Calculated properties

| Compound | Space group | System | Theory | Remark | Result | experimental value |
|---|---|---|---|---|---|---|
| silver thallium niobium oxide (Ag$_{2}$TlNbO$_{4}$) | I-42m, #121 | - | DD-r2SCANH | - | calculated band-gap energy 3.9 eV | - |
| BaSrZr2O6 | R3m | - | GGA-PBEsol | - | V/N 14 Å3/atom | - |
| tantalum zirconium telluride (Ta$_{4}$ZrTe$_{10}$) | R3m, #160 | - | r2SCAN+rVV10 | - | mass per unit volume 8.261 g/cc; average nearest-neighbour interatomic distance 2.817 angstrom; lattice parameter along the a axis 3.733 angstrom; cell length c 104.5 angstrom; average distance from the Zr site to its 6 nearest neighbors 2.876 angstrom | - |
| A-La$_{2}$O$_{3}$ | - | +2% uniaxial strain along [11-20], other dimensions held | LAK | - | electron effective mass m* 1.28 m₀ | - |
| La-Au compound La$_{3}$Au$_{2}$ | P4/mbm, #127 | - | HSE | - | ΔH$_{f}$ -0.7 eV per atom | - |
| Zr2IrCo | R-3m | - | GGA-PBEsol | - | lattice parameter along the a axis 4.549 angstrom; cell length c 11.15 angstrom; mass per unit volume 10.81 g/cc; average nearest-neighbour interatomic distance 2.786 angstrom; minimum first-shell distance around Co 2.786 angstrom; first-shell Co bond distance (max.) 2.787 angstrom | - |
| rubidium copper arsenide (Rb$_{5}$CuAs$_{2}$) | R-3m, #166 | on the lattice of Cs5CuAs2 | GGA-PBEsol | - | calculated band-gap energy 0.2 eV | - |
| rhenium fluoride (ReF$_{6}$) | R-3, #148 | - | r2SCAN+D3(BJ) | - | largest atomic spin magnetic moment 0.530 μB | - |
| In-Pb compound In$_{7}$Pb$_{5}$ | Pmm2, #25 | +2.25% biaxial strain in the (001) plane, other dimensions held | HSE | doubtful | elastic strain energy 7.628 meV/atom | - |
| Zn2SiO4-V | Imma | -1.2% biaxial strain in the (100) plane | HSE | - | calculated minimum vertical band gap 4.448 eV | unstrained Zn2SiO4 (willemite, R-3): band gap 5.4 eV |
| magnesium cadmium mercury telluride (MgCdHg$_{2}$Te$_{4}$) | I-42m, #121 | - | GGA-PBEsol | - | bulk modulus B 40 GPa | - |
| Mg$_{3}$SSe$_{2}$ | Immm, #71 | - | TPSS | doubtful | harmonic average of the effective mass of holes over crystal directions 0.746 m₀ | - |
| titanium zirconium platinum sulfide (TiZrPtS$_{6}$) | P3m1, #156 | - | PET-OMat-S (machine-learned potential) | doubtful: it includes the strain energy of another functional's geometry | ΔH$_{f}$ -1.0 eV per atom | - |
| Ba-La-Co-Ir compound Ba$_{3}$La$_{6}$CoIr$_{2}$ | P-31m, #162 | - | r²SCAN | - | ΔH$_{f}$ -0.3 eV per atom | - |
| In$_{2}$Ga$_{2}$P$_{3}$Sb | Cm, #8 | -1.5% biaxial strain in the (010) plane | GFN1-xTB (tight binding) | - | elastic strain energy 4.023 meV/atom; average in-plane stress (σ$_{xx}$ + σ$_{yy}$)/2 (tensile > 0) -1.674 GPa | - |
| Fe-In-Sn compound Fe$_{10}$InSn | C2/m, #12 | - | GGA-PBEsol | - | mean density of states in a window of roughly ±0.4 eV centred on E$_{F}$ 0.897 states/eV per atom; spin polarization around the Fermi energy -10.05 %; largest atomic spin magnetic moment 2.433 μB | - |